HSE gives the (001) surface of RbBS3 in P21/c (5.6 Å film) an E_vac − E_CBM of 2.0 eV.

TASK predicts that a freestanding sheet of PtS2Cl2 in C2/m (1 layer) has an E_vac − E_CBM of 6.2 eV.

HSE12s predicts that the AuLaO (101) surface in P4/nmm (7.0 Å film) has an E_vac − E_CBM of 2.9 eV.

HSE gives the InZnPS (11-20) surface in R3m (8.0 Å film) an E_vac − E_CBM of 3.6 eV.

HSE gives the AlIn2As2Sb (010) surface in Cm (8.6 Å film) an E_vac − E_CBM of 3.7 eV.

r²SCAN predicts that the barium tin oxide (010) surface in C2/c (10.4 Å film) has an E_vac − E_CBM of 2.3 eV. Experiment gives BaSnO3 (Pm-3m) an electron affinity of 3.91 eV.

HSE06+D3 gives a freestanding sheet of NbSeSI2 in P-1 (1 layer) an E_vac − E_CBM of 3.5 eV.

HSE12s gives a freestanding sheet of Ge3As2P in C2/m (1 layer) an E_vac − E_CBM of 3.6 eV.

HISS predicts that the magnesium sesquicarbide (001) surface in Pnnm (9.3 Å film) has an E_vac − E_CBM of 2.2 eV.

DFT-LDA predicts that the (001) surface of Ba2HfS2Se2 in I4/mmm (16.2 Å film) has an E_vac − E_CBM of 4.3 eV.

r²SCAN gives the (100) surface of ScInCrF6 in C2 (5.8 Å film) an E_vac − E_CBM of 2.5 eV.

GGA-PBEsol predicts that the WLa2N4 (010) surface in Fddd (13.3 Å film) has an E_vac − E_CBM of 3.0 eV.

r²SCAN predicts that the MgBa2As2 (100) surface in Cmc21 (9.1 Å film) has an E_vac − E_CBM of 2.5 eV.

optB88-vdW predicts that a freestanding sheet of ordered W0.5Mo0.5S0.5Se1.5 (remark: doubtful) has an E_vac − E_CBM of 4.2 eV.

BEEF-vdW gives the inverse trirutile WCr2O6 (100) surface (9.1 Å film) (remark: not the ground state) an E_vac − E_CBM of 5.8 eV.

r²SCAN gives a freestanding sheet of ordered Hf0.6Ti0.4S2 an E_vac − E_CBM of 5.7 eV.